DFT results

compound	symmetry	theory	remark	ΔH_f [eV atom⁻¹]	observed
C10H12P2O4	P-1, #2	DFT (LDA)	doubtful: it includes the strain energy of another functional's geometry	-0.32	-
PtCd4	Ccce, #68	SevenNet-l3i5 (machine-learned potential)	doubtful	-0.09	-
Eu2MgH6	P-3m1, #164	DFT (r2SCAN)	-	-0.56	-
L21 TiCu2Al	-	hybrid DFT (HSE06)	-	-0.30	-
CrPt5	P4/mmm, #123	DFT-PBEsol	-	-0.12	-
MgScSn6	P4/mmm, #123	hybrid DFT (HSE06)	doubtful: it includes the strain energy of another functional's geometry	-0.11	-
MnNiGe	P6_3/mmc, #194	RPA@PBEsol	doubtful: it includes the strain energy of another functional's geometry	-0.23	-
Ba2RuPbS6	P4/mmm, #123	DFT (r2SCAN)	-	-0.95	-
Ni4Pd3In3	P2/m	rVV10	doubtful: it includes the strain energy of another functional's geometry	-0.06	-
Ti2NiAl3	Cmmm, #65	DFT (r2SCAN)	-	-0.48	-
NbW2Pt2Al4	C222, #21	DFT (r2SCAN)	-	-0.21	-
BaSrTl4S4	P2/m, #10	DFT (LDA)	doubtful: it includes the strain energy of another functional's geometry	-1.10	-
BaHfV2O8	P-3m1, #164	optPBE-vdW	-	-3.12	-
silicon diselenide	Pa-3, #205	SevenNet-0 (machine-learned potential)	doubtful: it includes the strain energy of another functional's geometry	0.05	SiSe2 (phase not stated): formation enthalpy -177.6 kJ/mol (single crystal, 298.15 K, fluorine combustion calorimetry)
Mn2Fe4PdNi5	Pmm2, #25	DFT-PBEsol	-	0.01	-
Hf4TiSSe9	Cm, #8	rev-vdW-DF2	-	-1.33	-